DFT results

formula, system, theory, remark, result
"tetragonal (P42/nmc) ZrO2:Gd,F with Gd at a cation-site fraction of 3.12% and F at an anion-site fraction of 1.56%", "σ = 0, single SQS configuration, Zr31GdO63F", r²SCAN+rVV10, -, volume per cation site 33.82 Å³
"dried amorphous SiO2 substrate with exposed, strained silicon sites and 1.4 × 10¹⁴ free OH groups per cm²", "surface Si atom (bonded to 3 O, and to F of the adsorbate; 1.3 Å below the adsorbate-free surface's top heavy atom; one of 2 alike) beside reacted ClF3 (split into ClFO (with O from the slab, with no bond to the surface) and 2 × F (on Si)), adsorbate coverage of 0.69 per nm²", r²SCAN ΔSCF on r²SCAN+rVV10 geometries, "its lab check passed, but had no case like this; one small patch, and a learned potential made the glass; the surface is metastable, as it has a lower form; other products may be lower", "core-level Si 2p3/2 binding energy (from the vacuum level of the adsorbate-free surface, calibrated to one measured line) 109.47 eV; core-level Si 2p3/2 binding-energy shift (relative to the substrate's own line) 0.66 eV; initial-state part of the Si 2p3/2 shift (relative to the substrate's own line) 0.42 eV; final-state (screening) part of the Si 2p3/2 shift (relative to the substrate's own line) 0.24 eV"